{"compound": "tetragonal RbAgS", "space_group": "P4/nmm", "method": "GW (G0W0 from PBE)", "computed band gap [eV]": 1.45}